First-principles data

1. As2Te5 in C2/m, electrons: HSE06 + SOC largest ratio of power factor to scattering time at 600 K with a thermopower of at least 100 μV/K in magnitude 18 ×10¹⁰ W/(m K² s), largest ratio of power factor to scattering time at 900 K with a thermopower of at least 100 μV/K in magnitude 35 ×10¹⁰ W/(m K² s)
2. L21 Co2ZrSn: r²SCAN maximum phonon frequency 243 cm⁻¹, first moment of the normalized phonon density of states 173 cm⁻¹, Debye temperature from the mean phonon frequency 331 K, largest phonon band gap 0 cm⁻¹, E_ZPE 32.1 meV atom⁻¹, specific heat cv at 298 K 0.286 kJ/(kg K)
3. Ba3TiS5 in I4/mcm, n-type carriers: HSE06 + SOC thermopower S with 1e+18 carriers/cm³ at 900 K -714 uV/K, thermopower S with 1e+19 carriers/cm³ at 900 K -516 uV/K, thermopower S with 1e+20 carriers/cm³ at 900 K -318 uV/K, thermopower S with 1e+21 carriers/cm³ at 900 K -118 uV/K
4. Co2As2O5 in P-1: HSE optical permittivity ε_opt 3.87, index of refraction 1.97, birefringence Δn 0.096, reflectance in the transparent region below the gap 0.106, electronic dipole polarizability 14.1 Å³ per formula unit